Simulation summary

According to r²SCAN with spin-orbit coupling, trigonal Ge4TeSe3 (P3m1) has a spin splitting at the top of the valence band with the r2SCAN meta-GGA of 20 meV, a spin splitting at the bottom of the conduction band with the r2SCAN meta-GGA of 0.000 meV, a Rashba parameter at the conduction band minimum (r2SCAN) of 0.08 eV Å, a single-axis share of the spin texture at the conduction band minimum in r²SCAN of 50 % and an overall single-axis fraction of the CBM spin texture (r2SCAN) of 50 %.
At the r²SCAN with spin-orbit coupling level, CsCaBi (P4/nmm) shows a spin splitting at the top of the valence band with the r2SCAN meta-GGA of 0.000 meV, a r2SCAN-calculated Rashba SOC parameter α of the VB edge of 0.00 eV Å, a spin splitting at the bottom of the conduction band with the r2SCAN meta-GGA of 0.000 meV, a Rashba parameter at the conduction band minimum (r2SCAN) of 0.00 eV Å and a valley splitting Δv of the valence band edge at the r²SCAN level of 0.000 meV.
According to r²SCAN with spin-orbit coupling, orthorhombic LaBiO2Te (Cmcm) has a spin splitting at the top of the valence band with the r2SCAN meta-GGA of 0.000 meV, a r2SCAN-calculated Rashba SOC parameter α of the VB edge of 0.00 eV Å, a spin splitting at the bottom of the conduction band with the r2SCAN meta-GGA of 0.000 meV, a Rashba parameter at the conduction band minimum (r2SCAN) of 0.00 eV Å and a valley splitting Δv of the valence band edge at the r²SCAN level of 0.000 meV.
At the r²SCAN with spin-orbit coupling level, cubic double perovskite Cs2AgInBr6 shows a spin splitting at the top of the valence band with the r2SCAN meta-GGA of 0.000 meV, a r2SCAN-calculated Rashba SOC parameter α of the VB edge of 0.00 eV Å, a spin splitting at the bottom of the conduction band with the r2SCAN meta-GGA of 0.000 meV, a Rashba parameter at the conduction band minimum (r2SCAN) of 0.00 eV Å and a valley splitting Δv of the valence band edge at the r²SCAN level of 0.000 meV.
At the r²SCAN with spin-orbit coupling level, CsAuCl3 (P-421c) shows a spin splitting at the top of the valence band with the r2SCAN meta-GGA of 0.000 meV, a spin splitting at the bottom of the conduction band with the r2SCAN meta-GGA of 5 meV, a Rashba parameter at the conduction band minimum (r2SCAN) of 0.07 eV Å, a single-axis share of the spin texture at the conduction band minimum in r²SCAN of 50 % and an overall single-axis fraction of the CBM spin texture (r2SCAN) of 50 %.
At the r²SCAN with spin-orbit coupling level, rhombohedral Tl3SbS3 (R3m) shows a spin splitting at the top of the valence band with the r2SCAN meta-GGA of 0.000 meV, a r2SCAN-calculated Rashba SOC parameter α of the VB edge of 0.02 eV Å, a spin splitting at the bottom of the conduction band with the r2SCAN meta-GGA of 514 meV and a valley splitting Δv of the valence band edge at the r²SCAN level of 0.000 meV.
According to r²SCAN with spin-orbit coupling, orthorhombic Hg3F2 (Cmce) has a spin splitting at the top of the valence band with the r2SCAN meta-GGA of 0.000 meV, a r2SCAN-calculated Rashba SOC parameter α of the VB edge of 0.00 eV Å, a spin splitting at the bottom of the conduction band with the r2SCAN meta-GGA of 0.000 meV, a Rashba parameter at the conduction band minimum (r2SCAN) of 0.00 eV Å and a valley splitting Δv of the valence band edge at the r²SCAN level of 0.000 meV.
At the r²SCAN with spin-orbit coupling level, tetragonal CsLiIn (I-42m) shows a spin splitting at the top of the valence band with the r2SCAN meta-GGA of 3 meV, a r2SCAN-calculated Rashba SOC parameter α of the VB edge of 0.20 eV Å, a single-axis spin fraction at the valence band edge in r²SCAN of 50 %, an overall uniaxial spin fraction at the valence band maximum in r²SCAN of 50 % and a spin splitting at the bottom of the conduction band with the r2SCAN meta-GGA of 5 meV.